Computed values

At the r2SCAN+D3(BJ)+SOC level, an indium substitutional on tin in IrSn$_2$ (space group Fm-3m, #225) (1 in 16) shows a substitution energy of 0.03 eV.

At the PET-OMAD-S+D3(BJ) (machine-learned potential) level, Hg$_2$ZnSTe$_2$ (space group Cm, #8) shows a ΔH$_f$ of -0.19 eV per atom.

According to BEEF-vdW, a silicon substitutional on germanium (site 2 of 3) in HoCr$_6$Ge$_6$ (space group P6/mmm, #191) (16.7% Si) has an electronic DOS in a window of about ±0.4 eV centered on the Fermi energy of 0.969 states/eV per atom, a spin polarization near E$_F$ of -20.51 %, a total magnetization of the cell of 3.837 Bohr magnetons and a maximum local spin moment of 3.544 Bohr magnetons.

According to PET-OMat-S (machine-learned potential), a neutral sodium vacancy in CsNaPtAs$_2$ (space group C2/c, #15) (30-atom cell, from the pure elements) has a formation energy E$_f$ of 0.93 eV.

At the r2SCAN meta-GGA level, U2Ni3Al (space group P63/mmc) shows an electronic DOS in a window of about ±0.4 eV centered on the Fermi energy of 1.142 states/eV per atom, a spin polarization near E$_F$ of 14.51 % and a maximum local spin moment of 1.283 Bohr magnetons.

At the DD-r2SCANH level, Sn substituting for Ag in orthorhombic AgCNS (space group Pnnm) (1 in 8) shows a computed E$_{gap}$ (HOMO-LUMO) of 1.984 eV, a total magnetization of the cell of 1 Bohr magnetons and a maximum local spin moment of 0.146 Bohr magnetons.

According to r2SCAN meta-GGA, ThRhSb (space group F-43m, #216) has a volume of 25.1 Å³ per atom.

At the HSE03+SOC level, a thin film exposing the (110) face of Mg$_8$La (about 14 Å thick ({100} on the underlying cubic axes), with Cd for the outermost Mg) shows a computed VBM–CBM gap of 0.00 eV.

According to r2SCAN+D4, a neutral Ba vacancy in BaMg2Sb2 (space group I4/mmm) (45-atom cell) has a computed width of the largest electronic gap close to E$_F$ of 0.765 eV and a computed E$_{gap}$ (HOMO-LUMO) of 0.000 eV.

At the HSE06 hybrid DFT level, neutral aluminum on the palladium site in BaSrPdAl (space group R3m, #160) (28-atom cell) shows an electronic DOS in a window of about ±0.4 eV centered on the Fermi energy of 0.739 states/eV per atom.

At the SevenNet-l3i5+D3(BJ) (machine-learned potential) level, Er substituting for Al in In3Ga2AlAs6 (space group Pm) (1 in 4) shows a substitution energy of -0.59 eV.

According to HSE06 hybrid DFT, NbSn2 (space group I4/mcm) has an electronic DOS in a window of about ±0.4 eV centered on the Fermi energy of 0.465 states/eV per atom.

At the SevenNet-0 (machine-learned potential) level, Sc$_2$ZrTiCo$_4$ (space group P4/mmm, #123) shows an excess enthalpy over a mechanical mixture of Fm-3m ScTiCo$_2$ and Fm-3m ScZrCo$_2$ of 7.310 meV atom⁻¹.

According to r2SCAN+rVV10, the CoTi$_2$Ge$_2$(100) surface (space group P4/mbm, #127) (6.1 Å film) has an electronic DOS in a window of about ±0.2 eV centered on the Fermi energy of 1.008 states/eV per atom.

According to HSEsol, a sodium substitutional on potassium in K$_3$B$_6$O$_{10}$Br (space group R3m, #160) (1 in 6) has a computed width of the largest electronic gap close to E$_F$ of 6.417 eV and a computed E$_{gap}$ (HOMO-LUMO) of 6.417 eV.

According to DFT (PBEsol), ScInAlN$_3$ (space group C2/c, #15) has a lowest Γ-point phonon frequency excluding acoustic modes (imaginary reported as negative) of 43.41 cm⁻¹.